First-principles data

According to LAK on r2SCAN+rVV10 geometries, fluorine-doped 2H-MoTe2 (P63/mmc) at a doping level of 5.4×10²⁰ atoms/cm³ (2.08% Te-site substitution) (bulk layered crystal, periodic array of neutral dopants, at the undoped r2SCAN+rVV10 lattice, site symmetry m, no spin-orbit coupling) (remark: not checked against measurements; another form is close in energy, and other methods may prefer it) has an energy of the conduction valley at K relative to the band edge (undoped host) of 0.172 eV, a change on doping in the energy of the conduction valley at K relative to the band edge of -0.041 eV, a depth of the valence valley at K below the valence band edge (undoped host) of 0.025 eV and a change on doping in the depth of the valence valley at K below the valence band edge of 0.016 eV.
According to r2SCAN on r2SCAN+rVV10 geometries, 2H-MoS2 (P63/mmc) with N on 2.08% of the S sites (7.7×10²⁰ cm⁻³) (bulk layered crystal, periodic array of neutral dopants, at the undoped r2SCAN+rVV10 lattice, no spin-orbit coupling) (remark: not checked against measurements) has an energy of the conduction valley at K relative to the band edge (undoped host) of 0.065 eV and a change on doping in the energy of the conduction valley at K relative to the band edge of -0.091 eV.
According to r2SCAN on r2SCAN+rVV10 geometries, 2H-MoTe2 (P63/mmc) with Re on 3.12% of the Mo sites (4.1×10²⁰ cm⁻³) (bulk layered crystal, periodic array of neutral dopants, at the undoped r2SCAN+rVV10 lattice, site symmetry mm2, no spin-orbit coupling) (remark: not checked against measurements; another form is close in energy, and other methods may prefer it) has an energy of the conduction valley at K relative to the band edge (undoped host) of 0.139 eV, a change on doping in the energy of the conduction valley at K relative to the band edge of -0.005 eV, a depth of the valence valley at K below the valence band edge (undoped host) of 0.071 eV and a change on doping in the depth of the valence valley at K below the valence band edge of -0.007 eV.
At the LAK on r2SCAN+rVV10 geometries level, niobium-doped 2H-MoS2 (P63/mmc) at a doping level of 5.8×10²⁰ atoms/cm³ (3.12% Mo-site substitution) (bulk layered crystal, periodic array of neutral dopants, at the undoped r2SCAN+rVV10 lattice, no spin-orbit coupling) (remark: not checked against measurements) shows an energy of the conduction valley at K relative to the band edge (undoped host) of 0.038 eV and a change on doping in the energy of the conduction valley at K relative to the band edge of 0.009 eV.
According to LAK on r2SCAN+rVV10 geometries, oxygen-doped 2H-MoS2 (P63/mmc) at a doping level of 7.7×10²⁰ atoms/cm³ (2.08% S-site substitution) (bulk layered crystal, periodic array of neutral dopants, at the undoped r2SCAN+rVV10 lattice, no spin-orbit coupling) (remark: not checked against measurements) has an energy of the conduction valley at K relative to the band edge (undoped host) of 0.040 eV and a change on doping in the energy of the conduction valley at K relative to the band edge of -0.072 eV.